Calculated properties

α-cristobalite SiO2(101) with 4.9 single silanols per nm², MoO2Cl2 adsorbed on a full inhibitor layer of (dimethylamino)trimethylsilane (bound by SiMe3(NMe2) + H* → SiC3H9* + C2H7N; 2.5 per nm²), less one molecule per cell,, 1.63 nm² cell | ωB97M-V//r2SCAN+rVV10 (remark: not checked against measurements) | molecular adsorption energy (negative if bound) -0.74 eV